fluorite-type purple plague, under uniaxial strain of -1% in the [111] direction by PET-OMAD-S (machine-learned potential) => strain-induced change in total energy 0.761 meV/atom, axial stress under uniaxial loading (tensile positive) -1.328 GPa
In2AlPSb2 [#8], (001) biaxial strain, ε = +0.8% by PET-OMAD-S (machine-learned potential) => strain-induced change in total energy 0.876 meV/atom, average in-plane normal stress (+ tensile, − compressive) 0.597 GPa
Na4B2O5 [#15], (100) biaxial strain, ε = -1% by PET-MAD-S 1.6 (machine-learned potential) => strain-induced change in total energy 0.633 meV/atom, average in-plane normal stress (+ tensile, − compressive) -0.968 GPa
orthorhombic platinum silicide, (001) biaxial strain, ε = -3% by PET-OMat-S (machine-learned potential) => strain-induced change in total energy 25.42 meV/atom, average in-plane normal stress (+ tensile, − compressive) -8.673 GPa